## wet-etch cleavage of the B–N linkage in B(NH2)2–NHB(NH2)2 by HF in aqueous solution, a cluster model for boron nitride, explicit solvation by 3 further H2O, 1 mol dm⁻³ etchant, by an associative mechanism
r2SCAN-D4/SMD//B3LYP-D4 results
remark: this method missed its lab check; in ωB97M-V/SMD it lies below a neighboring minimum, so is no barrier from that side
free energy of the hydrogen-transfer transition state TS2 with respect to the isolated reactants at 25 °C: 11.3 kJ mol⁻¹
G_rel of the 3rd TS (H transfer, T = 25 °C, zero at separated reactants): 9.4 kJ mol⁻¹

## clean Ni(111), ordered monolayer of the amine C10H6F17N (R-NH2 → RNH2*, R = 1H,1H,2H,2H-perfluorodecyl), coverage 2.75 molecules nm⁻², 1 per surface cell
optB88-vdW on rev-vdW-DF2 geometries results
remark: this kind of calculation missed its lab check; such changes were mostly too negative; noisy by about 0.05 eV
work function shift relative to the uncoated surface: -1.17 eV

## monoclinic ZrO2, N_O–N_O complex, charge -1, spin 1/2, on the O site with 4 Zr at a mean 2.21 Å and the O site with 4 Zr at a mean 2.21 Å, about Ci symmetry, nucleus: Zr with 6 O at 2.05 to 2.30 Å and 1 N at 2.18 Å, 2.18 Å from the atom with the most spin, mean of 2 alike
r2SCAN on HSE06 geometries results
remark: this charge is never the stable one
C_Q(⁹¹Zr): -21.9 MHz
net unpaired spin inside the atomic Voronoi polyhedron: 0.008 electrons

## the gas-phase silylation Ta(N(CH3)2)5 + SiH2Cl2 → Ta(N(CH3)2)4(SiHCl2) + HN(CH3)2
ωB97M-V//ωB97X-D3(BJ) results
Eckart tunnelling correction κ for the highest-energy TS at 100 °C: 2.9
Eckart tunnelling correction κ for the highest-energy TS at 200 °C: 1.9
Eckart tunnelling correction κ for the highest-energy TS at 300 °C: 1.6
Eckart tunnelling correction κ for the highest-energy TS at 400 °C: 1.4

## HfSiO4 (I4_1/amd), Mn_Hf, net spin moment: 4 μB for charge +1, 3 μB for charge 0
HISS results
remark: the spin is unsure; this method missed its lab check
(0/1+) thermodynamic transition level above the valence band edge: 1.13 eV
(0/1+) thermodynamic transition level below the conduction band edge: 7.08 eV

## beta-Ga2O3 (C2/m), O_i–In_Ga complex, charge -1, spin 1/2, on the Ga site with 6 O at a mean 2.00 Å, about C1 symmetry, nucleus: Ga with 5 O at 1.85 to 2.10 Å, 2.1 Å from the atom with the most spin, mean of 2 alike
DFT-HSE06 results
remark: this charge is never the stable one; the isotropic part lacks core polarization
gallium-69 contact hyperfine constant: -78.1 MHz
Ga-69 dipolar hyperfine constant A_dip (A∥ = A_iso + 2A_dip): -1.62 MHz

## cubic (B1) AlN with 4.17% cation-site Si and 4.17% anion-site C substitution, unstressed, disorder represented by a single Al46Si2C2N46 quasirandom cell
DFT-r2SCAN results
remark: not checked against measurements
a: 4.041 angstrom

## transition state of the gas-phase abstraction Ir(Me-amd)(CO)2 + H → Ir(CH3NC(CH2)NCH3)(CO)2 + H2, doublet path; Me-amd: N,N'-dimethylacetamidinate
ωB97X-D3(BJ) results
absolute value of the imaginary frequency: 1508 cm^-1
q_Hirshfeld (first reactant fragment): -0.01 e
N_α − N_β on the first reactant fragment: 0.56

## rutile GeO2 (P4_2/mnm), N_O, M_tot = 1 μ_B at q = +4, M_tot = 0 μ_B at q = +3, metastable state at q = +3
DFT-r2SCAN results
remark: it has rearranged away from the named sites; the same atoms are lower as another defect; one charge is never the lowest (negative U); one charge would lose its carrier to a band; such energies were too low in their lab check
vertical transition energy for radiative electron capture, initial charge state +4: 1.13 eV
vertical hole photoionization energy of the defect in charge state +4: 1.37 eV

## GaAs (F-43m), Ti_Ga substitutional defect at a 90° Shockley partial with Ga core, Burgers vector 1/6⟨112⟩, line along ⟨110⟩, glide plane (111), core structure: glide set, with the double-period reconstruction, one defect per 16.0 Å of line
HSE06 on r2SCAN geometries results
remark: the same calculation in r2SCAN missed its lab check in Si
defect–dislocation binding energy at E_F = E_V + 0.45 eV, positive for attraction: 0.48 eV
defect–dislocation binding energy at E_F = E_V + 1.19 eV, positive for attraction: 0.46 eV

## short-circuited Cr(001)/PbZr0.5Ti0.5O3(001)/Cr(001) capacitor with a tetragonal P4mm film, 16 cation planes thick, ending in (Zr,Ti)O2 below and PbO above, ordered alloy, bcc Cr strained to fit the film, abrupt single-domain model, polarized toward the top interface, planes counted from the interface that the polarization points away from
r2SCAN+rVV10 results
remark: not checked against measurements
DOS at the Fermi level in cation layer 13: 0.0015 per eV per cation
DOS at the Fermi level in cation layer 14: 0.014 per eV per cation
DOS at the Fermi level in cation layer 15: 0.076 per eV per cation
DOS at the Fermi level in cation layer 16: 0.18 per eV per cation

## reaction Ti(CH3CH(CH3)O)4* + H* → Ti(CH3CH(CH3)O)3* + CH3CH(CH3)OH* on Si-terminated C54-TiSi2(111)
optB88-vdW//rev-vdW-DF2 results
remark: this method puts whole depositions too far uphill
reaction energy E_rxn, non-interacting separate adsorbates: 0.92 eV

## polar orthorhombic HfO2 (Pca2_1), O_i–Si_Hf complex, charge +1, spin 1/2, about C1 symmetry, nucleus: Si with 6 O at 1.72 to 1.89 Å, part of the defect, 1.81 Å from the atom with the most spin
DFT-HSE06 results
remark: the electron may be partly the host's own
net unpaired spin inside the atomic Voronoi polyhedron: -0.006 electrons
local s-channel spin population (PAW-sphere projection): -0.002 electrons
atomic p spin population ρ_p (PAW sphere): -0.004 electrons
d-projected spin magnetization within the atom's PAW sphere: -0.001 electrons

## one Pb atom on free-standing monolayer 1H-WSe2 with a vacancy of one W and three of its Se neighbours (cut from the upper face)
r2SCAN+rVV10 results
remark: this method missed its lab check
adsorption energy at the most stable site, relative to the isolated atom (positive = bound): 3.02 eV
penetration transition-state energy vs. free atom: -1.75 eV
formation energy at the most stable site, referenced to bulk Pb: 0.08 eV
energy of the penetration transition state referenced to bulk Pb: 1.35 eV
most favourable site energy, adatom on the perfect sheet taken as zero: -2.10 eV
relative energy of the pass-through transition state (zero: adatom on pristine sheet): -0.83 eV

## zinc on the aluminum site near the interface of a-Al2O3 on a-InGa3Zn2O8, site in the amorphous Al2O3 film, 5.2 Å off interface 1, CN = 6 (O)
DFT-HSE06 results
remark: one site in one model
net spin magnetic moment in charge state 0: 1 μ_B
Zn–O bond length, the shortest bond of the Zn atom, in charge state 0: 1.899 angstrom
IAO-based partial atomic charge on Zn at total charge 0: 1.59 e
highest Hirshfeld atomic spin density, on O, q = 0: 0.66 μ_B

## the gas-phase protolysis WOClI3 + HI → WOI4 + HCl
PBE0-D3(BJ)//ωB97X-D3(BJ) results
remark: the same calculation in ωB97M-V missed its lab check on activation energies
activation enthalpy at 298 K relative to the separated reactants on the singlet surface: 29.8 kJ mol⁻¹

## Sn adatom on Pt(100)
transition-state theory on RPBE with r2SCAN+rVV10's prefactor results
remark: the same calculation in r2SCAN+rVV10 missed its lab check on barriers; the prefactor is assumed, and may be tenfold off
site-exchange rate per path with a top-layer atom, 25 °C: 100 s⁻¹
site-exchange rate per path with a top-layer atom, 100 °C: 13000 s⁻¹
site-exchange rate per path with a top-layer atom, 250 °C: 3.1e+06 s⁻¹
site-exchange rate per path with a top-layer atom, 400 °C: 6.5e+07 s⁻¹

## short-circuited Mo(110)/wurtzite Al0.67Sc0.33N(0001)/Mo(110) capacitor, 8 cation planes thick, ordered alloy with zigzag chains of the rarer cation, bcc Mo strained to fit the film, single domain, with 1/3 O added for each outermost cation at its top interface, polarized away from the top interface
RPBE on r2SCAN+rVV10 geometries results
remark: the same calculation in HSE06 missed its lab check; an interface reacted
electron Schottky barrier height with polarization pointing away from the interface: 1.24 eV
Φ_n (P pointing toward the interface): 1.25 eV
p-type SBH (polarization away from the interface): 1.73 eV
p-type SBH (polarization into the interface): 1.72 eV

## amorphous multicomponent oxide with In, Ga and Zn cations in a mole ratio of 1:4:1, In atom (bonded to 6 O; 3.37 Å from the defect) at an O vacancy holding one H (charge -1; as H on metal; the missing O was bonded to 1 In, 1 Ga and 2 Zn; nearest metals Zn at 1.9 Å, Zn at 2.0 Å, Ga at 2.2 Å, In at 2.2 Å and Ga at 3.4 Å)
DFT-r2SCAN results
remark: not checked against measurements; a learned potential made the glass; metals trap two of the electrons, and in HSE06 such forms are almost never as stable as charge +1; includes a lasting rearrangement of the glass; without the cell's charged background, about 0.2 eV higher per unit of positive charge; with the core hole its sign may differ
In 1s binding energy shift without final-state effects, relative to the In average in the defect-free film: 0.25 eV
change in the atom's initial-state In 1s binding energy on introducing the defect: -0.05 eV

## Ga vacancy near the interface between SiO2 and GaN(1-100), distance from interface 2 into GaN = 3.4 Å, 4 bonds to N
DFT-HSE06 results
remark: one site in one model; the defect moves or rebonds away from this site; not converged with the cell's size; this method missed its lab check
E_T,vert(+4→+3) − E_V(GaN): 0.81 eV
relaxation energy after the vertical transition from charge +4 to +3: 0.70 eV
mass-weighted displacement ΔQ between charge states +4 and +3: 4.3 amu^½ Å

## amorphous InGaZnO4 with 6.9 OH/nm², gain peak (mostly the antisymmetric C-H stretch of CH3 bonded to Al) in the infrared difference spectrum (after less before, reacting groups only, field normal to the surface, 20 cm-1 line width) of the step O-H* + O-AlMe2* → (O)2AlMe* + CH4 (earlier: AlMe3 monomer binds at O-H and loses Me as CH4), computational cell 1.2 nm² in area
r2SCAN+rVV10 results
remark: not checked against measurements; one small patch, and a learned potential made the glass; noisy force constants; the product may have lower forms
IR band strength gained per cell, quoted for a single line with the same peak height: 2.7 km/mol

## amorphous multicomponent oxide with In, Ga and Zn cations in a mole ratio of 1:1:2, O atom (neighbours Ga at 1.86 Å (which has 4 O), Zn at 1.92 Å (4 O), In at 2.16 Å (6 O); 2.36 Å from the defect) at interstitial H (charge -1; as H on metal; nearest metals Zn at 1.6 Å, Ga at 1.8 Å, Zn at 2.9 Å, Ga at 3.0 Å and Ga at 3.3 Å)
HSE06 on r2SCAN geometries results
remark: such values missed their lab check; a learned potential made the glass; usually not the lowest form at this charge; includes a lasting rearrangement of the glass
oxygen-17 quadrupolar coupling C_Q: 5.32 MHz
asymmetry parameter of the nuclear quadrupole interaction: 0.54

## amorphous silicon oxycarbide with 9% C and no H (modelled as Si42C10O64), reaction Si-C + HCl → Si-Cl + H-C of one molecule with one Si-C bond, at one 1.89 Å bond picked as typical, with the attacked Si bonded to 2 O and 2 C, and the leaving C to 4 Si at angles of 82°, 112° and 120° to the bond, before the molecule comes
r2SCAN+rVV10 results
remark: the glass is a bond-switching model
atoms-in-molecules (AIM) charge on the Si undergoing attack: 3.03 e
net atomic charge of the leaving C from Bader analysis: -2.74 e

## single-silanol-terminated (101) surface of α-cristobalite SiO2 with a hydroxyl density of 4.9 nm⁻², etch step (*O)SiF3 + HCl(g) + NH3(g) → *OH + NH3(g) + SiClF3(g) (HCl breaking the last Si-O back bond, with NH3 as the proton's relay; once the site has reacted with 2 HF), simulation box with 1.63 nm² in-plane area
RPBE//r2SCAN+rVV10 results
remark: not checked against measurements; a better way to the gas may need less
ΔE_des for removal of both gas-phase products: 0.15 eV

## bare Cu(100), reaction Ti(NMe2)4 → Ti(NMe2)3* + NMe2* (dissociative adsorption), 1.01 nm² cell
r2SCAN+rVV10 results
remark: crowded by its periodic images
ZPE(TS) − ZPE(adsorbed state): -0.03 eV
ZPE correction to the transition state energy, referenced to the separated reactants: -0.03 eV

## reaction H2* → 2 H* on Si-terminated IrSi(011) (axes b < a < c) precovered with 12.7 H per nm², slab area 1.57 × 10⁻¹⁴ cm² per cell
optB88-vdW//rev-vdW-DF2 results
remark: the same calculation in rev-vdW-DF2 missed its lab check on clean surfaces' barriers; DFT didn't follow the whole path
reaction barrier measured from the adsorbed reactant: 0.19 eV
reverse activation barrier from the separately adsorbed products: 0.48 eV
energy of the activated complex relative to the reactant in the gas phase: 0.11 eV

## gaseous Ir(C2H5)ClI(CO)2
ωB97X-D3(BJ) results
electric dipole magnitude: 5.19 D

## homogeneous gas-phase protolytic reaction between TiBr2Cl2 and HCl producing TiBrCl3 and HBr
CCSD(T)//ωB97X-D3(BJ) results
remark: the same calculation in ωB97M-V missed its lab check on activation energies; its basis overbinds saddles with such heavy atoms, so the barrier is probably too low
activation enthalpy at 298 K relative to the separated reactants on the singlet surface: 60.3 kJ mol⁻¹

## the reaction Co(EtCp)2* → Co(EtCp)* + (EtCp)* on Si-terminated CoSi2(111) precovered with 16.1 Si per nm², 1.49 nm² cell
r2SCAN+rVV10//rev-vdW-DF2 results
remark: the same calculation in rev-vdW-DF2 missed its lab check on clean surfaces' barriers; DFT didn't follow the whole path
reaction barrier measured from the adsorbed reactant: 1.69 eV
energy of the activated complex relative to the reactant in the gas phase: -0.06 eV

## P-site-doped GaP (F-43m) with 7.7×10²⁰ C atoms per cm³ (3.12% of that sublattice), neutral dopants arranged periodically, fixed undoped r2SCAN cell, without spin-orbit interaction
LAK on r2SCAN geometries results
remark: the same calculation in HSE06 missed its lab check
calculated energy gap change of the dopant-free host with an equal number of holes in a homogeneous neutralizing background: 0.021 eV
Drude effective mass of the pure host with as many valence-band holes on a homogeneous negative background: 0.489 m0
unscreened free-carrier plasma energy of the dopant-free host under p-type jellium doping to the same carrier concentration: 1.48 eV

## bare (100)-oriented MgO surface, one impact of a neutral 25 eV Ar atom, incident along the normal, aimed at a point 0.1 Å from the middle of the widest gap between the top atoms, on a line that passes 1.40 Å from O at the top and 1.45 Å from Mg at the top, slab at 0 K, depths below the host's highest atom, negative above it
r2SCAN molecular dynamics results
remark: one trajectory, not a mean
projectile depth after 37.1 fs: -0.51 angstrom
projectile depth after 80 fs: 0.03 angstrom
projectile depth after 129.6 fs: -1.18 angstrom
projectile depth after 149.4 fs: -2.48 angstrom
projectile depth after 158.6 fs: -3.12 angstrom
projectile depth after 176.8 fs: -4.41 angstrom

## amorphous Al2O3 on amorphous SiO2, O atom (bonded to 3 Al at 1.78 to 1.89 Å; 3.0 Å from the defect's centre; 3.1 Å into the amorphous Al2O3 from the interface) at an O vacancy with added 2 H (charge 0; 1.3 Å into the amorphous Al2O3 from the interface) in a stack
r2SCAN ΔSCF on HSE06 geometries results
remark: atoms' shifts narrowly missed their lab check; one small model of the interface
oxygen 1s binding energy minus its average over the interior of the amorphous Al2O3 lacking the defect: -0.40 eV